Calculated properties

DFT-r2SCAN predicts that Ba₃Rh₂O₇ in #139 has a near-Fermi-level density of states (DOS, window half-width ≈ 0.4 eV) of 0.513 states/eV per atom, a spin polarisation near the Fermi level of -55.17 % and a maximum site-projected spin moment of 0.715 μ_B.